Computed values

PET-OMAD-S (machine-learned potential) gives AlInN$_2$ in P$\bar{4}$m2 an energy of mixing from AlN and InN in the F-43m structure of 45.28 meV/atom.